| compound | symmetry | case | method | remark | result |
|---|---|---|---|---|---|
| 3C-silicon carbide | F-43m | F_C defect, charge state +2, 1 unpaired electron, free-carrier scattering neglected, defect concentration 1 × 10²⁰ cm⁻³ | r²SCAN + T-matrix and Boltzmann transport | this method missed its lab check on dopants that give free carriers; the defect's scattering is probably a little low; leaves out scattering by the defect's spin or reorientation; may not be converged in the phonon mesh; rough, as an atom is too loosely held to be harmonic | phonon thermal conductivity kph at 300 K for a Casimir length of 20 nm 29.3 W/m-K; phonon thermal conductivity kph at 300 K for a Casimir length of 100 nm 62.0 W/m-K; phonon thermal conductivity kph at 300 K for a Casimir length of 1000 nm 97.5 W/m-K |
| indium gallium zinc oxide | R3m | Mn_In defect, ordered structure, charge state +1, 3 unpaired electrons, phonon-carrier scattering neglected, defect concentration 1×10²⁰ cm⁻³, directionally averaged | PBEsol (partly with r²SCAN force constants) + T-matrix and Boltzmann transport | the same calculation in r2SCAN missed its lab check on dopants that give free carriers; the defect's scattering is probably a little low; leaves out scattering by the defect's spin or reorientation; the change in the bonds probably reaches beyond the atoms calculated; the real, disordered material conducts heat much less well | lattice thermal conductivity at 300 K with defect scattering from force-constant changes only 21.0 W/m-K |